Crystal	Method	Thermal pressure at 300 K (a) [MPa/K]	Thermal pressure at 300 K (b) [MPa/K]	Thermal pressure at 300 K (c) [MPa/K]
4H-ZnS	DFT (r2SCAN)	1.7	1.7	1.7